Computed values

cubic NaCa4B3N6 (space group Im-3m) was studied in r²SCAN, where its high-frequency dielectric constant ε_∞ (r2SCAN) equals 3.98.